ωB97M-V//PBE0-D3(BJ) gives the gas-phase reaction SrCp2 + NH3 → SrCp(NH2) + CpH (remark: not checked against measurements) a reaction Gibbs free energy at 700 K and 1 bar of 120 kJ mol⁻¹.